Computed values

Compound & Space group & Case & Functional & QTAIM atomic charge of C in the ground state [e] & Bader charge difference Δq of C (defective minus pristine crystal) [e] \\
\hline
4H-SiC & P63mc & Cl on C's site next to Ga on Si's site, 4H polytype, charge +2, on the C site with 4 Si at 1.89 Å and the Si site with 4 C at 1.89 to 1.90 Å, atom: C with 3 Si at 1.85 to 1.87 Å and 1 Ga at 1.93 Å, 1.9 Å from the defect & DFT-r2SCAN & -2.50 & 0.27 \\